DFT results

formula  symmetry  system  method  remark  result
hexagonal Au<sub>3</sub>Cu<sub>2</sub>Zn<sub>3</sub>  P-62m  Ga substituting for Au (Ga<sub>Au</sub>), 1 in 9  DFT-r2SCAN  doubtful: the k-mesh, or the interpolation on it, may be too coarse  ΔE<sub>sub</sub> 0.28 eV
cubic K<sub>2</sub>NaCoN<sub>6</sub>O<sub>12</sub>  Fm-3  neutral missing O atom (v<sub>O</sub>), 44-atom cell  DD-r²SCANH  -  calculated largest eigenvalue gap in the neighborhood of the Fermi level 4.677 eV; calculated energy gap between occupied and unoccupied states 4.677 eV
Mg<sub>4</sub>PdAu<sub>2</sub>  -  thin (0001)-oriented layer, about 15 Å thick (on the ordered crystal's own axes), with Ag for the outermost Mg  DFT (LDA)  -  N(E) within ~0.2 eV of E<sub>F</sub> 0.359 states/eV per atom
MnP-type NiSi  Pnma  neutral Si-on-Ni antisite, 32-atom cell  DFT-r2SCAN  -  N(E) within ~0.4 eV of E<sub>F</sub> 0.319 states/eV per atom
(111)-oriented cubic Pd<sub>2</sub>P surface  Fm-3m  9.8 Å film  BEEF-vdW  doubtful: it includes the strain energy of another functional's geometry  surface energy γ 0.74 J/m^2
rhombohedral Zr<sub>3</sub>Nb<sub>3</sub>Au<sub>2</sub>  R32  -  MACE-MPA-0 (machine-learned potential)  -  G<sub>VRH</sub> 49.74 GPa; polycrystalline Young's modulus (Hill) 132.8 GPa; highest Γ-point phonon frequency of the simulation cell 133.8 cm^-1; mixing enthalpy with respect to Pm-3n Nb<sub>3</sub>Au and Pm-3n Zr<sub>3</sub>Au 36.41 meV/atom; Poisson's ratio ν<sub>H</sub> in the Hill approximation 0.334; longitudinal acoustic velocity (polycrystalline average) 4.410 km/s
trigonal Sr<sub>2</sub>MgH<sub>6</sub>  P-3m1  -  DFT-PBEsol  -  cell volume per atom 11.7 Å³/atom
orthorhombic BaCu<sub>2</sub>O<sub>3</sub>  Cmmm  neutral Cu self-interstitial (Cu<sub>i</sub>), 36-atom cell  DFT-r2SCAN  -  N(E) within ~0.4 eV of E<sub>F</sub> 0.303 states/eV per atom
cubic Zr<sub>4</sub>O  Pm-3m  C substituting for O (C<sub>O</sub>), 1 in 7  MACE-MPA-0 (machine-learned potential)  -  ΔE<sub>sub</sub> 4.57 eV
rhombohedral Cs<sub>3</sub>Na<sub>3</sub>As<sub>2</sub>  R-3m  Cd substituting for Na (Cd<sub>Na</sub>), 1 in 12  DFT-r2SCAN  -  cell parameter a 6.804 Å; lattice parameter c 24.82 Å; average nearest-neighbor distance at the 2-coordinate dopant site 2.539 Å; relative change in volume per atom 1.376 %
rhombohedral BiSbAs<sub>2</sub>  R3m  Mg substituting for Sb (Mg<sub>Sb</sub>), 1 in 7  DFT-r2SCAN  -  N(E) within ~0.4 eV of E<sub>F</sub> 0.147 states/eV per atom
orthorhombic InNiO<sub>3</sub>  Pnma  -  DFT-r2SCAN  -  spin polarization near E<sub>F</sub> 98.94 %; maximum local spin moment 0.969 μB
hexagonal Cr<sub>4</sub>GeC<sub>2</sub>As  P-6m2  Si substituting for C (Si<sub>C</sub>), 1 in 8  DFT-PBEsol  doubtful: the cells may be in different spin or electronic states, so their differences needn't come from the stated change  N(E) within ~0.4 eV of E<sub>F</sub> 0.927 states/eV per atom; spin polarization near E<sub>F</sub> 8.50 %; total spin moment per cell 3.832 μB; maximum local spin moment 1.010 μB
NbTe<sub>3</sub>  -  atomically thin sheet  DFT-r2SCAN  -  N(E) within ~0.4 eV of E<sub>F</sub> 0.418 states/eV per atom
tetragonal TiCoPtAl  I-4m2  Hf substituting for Ti (Hf<sub>Ti</sub>), 1 in 8  DFT-r2SCAN  doubtful: the average over energy may be far from the value at the Fermi level itself, and can even change the other way  N(E) within ~0.4 eV of E<sub>F</sub> 0.510 states/eV per atom
monoclinic Hf<sub>3</sub>Rh<sub>2</sub>PdGaAl<sub>2</sub>  Cm  Co substituting for Rh (Co<sub>Rh</sub>), 1 in 6  DFT-HSE06  -  ΔE<sub>sub</sub> 1.92 eV